Zn substituting for Al (next to 2 Al, 3 As and 3 P) in In2Al4PAs5 (space group P3m1) (1 in 12) was studied in DFT-PBEsol, where its lattice constant a equals 3.792 Å, its lattice constant c equals 18.60 Å, its mean distance from the doped site to its 8 nearest neighbours equals 2.677 Å and its change in volume per atom equals 0.032 %.

Within DFT-PBE, a Zn_Li center in BiLiCl₆ (space group R3̄) (sublattice concentration 1/4) is found to have a substitution energy of 0.33 eV.

ZnMn (space group Pm3̄m) was studied in DFT-PBEsol, where its magnetic moment equals 1.39 μB per atom.

Within DFT-PBE, Sr2NiWO6 (space group I4/m) (remark: not the ground state) is found to have a magnetic moment of 0.20 μB per atom.

The (112̄0) surface plane of Na₆SbBi (space group P6̄m2) (thickness t = 8.0 Å) was studied in DFT-PBEsol, where its surface energy equals 0.41 J/m².

The (112̄0) surface plane of ordered InP₀.₅As₀.₅ (space group R3m) (thickness t = 8.6 Å) was studied in PBE+D3(BJ), where its ionization energy equals 4.93 eV.

Within DFT-PBEsol, the (110) surface plane of rock-salt CaSe (thickness t = 10.4 Å) is found to have a surface energy of 0.89 J/m².

V₂ZnMgF₁₀ (space group C2) was studied in DFT (r2SCAN), where its formation energy equals -3.23 eV per atom.